Calculated properties

Crystal  Symmetry  Case  Functional  Average volume per atom [Å³/atom]
Pb3S2Se  P63/mmc  -  GGA-PBEsol  32
MnRh2In  P4/mmm  -  HSE  15
MgCN2  R-3m  -2% uniaxial strain along [0001]  rev-vdW-DF2  11
Co2Ni2Cu3  Imm2  -0.5% uniaxial strain along [001]  MACE-MPA-0 (machine-learned potential)  11
Pb2Hg3S2Te3  Imm2  at 6 GPa  PET-OMAD-S (machine-learned potential)  24
SnSiC4As8  P-43m  -  PET-OMat-S (machine-learned potential)  79
La4RhAu2In  R-3m  at 4.5 GPa  r²SCAN  25
Cu7AgIn  Imm2  -  MACE-MPA-0 (machine-learned potential)  14